Calculated properties

Calculations on monoclinic GeSiO4 [C2, No. 5] (+3% (010) biaxial strain) with MACE-MPA-0 (machine-learned potential) yield a volume of 17.4 Å³/atom.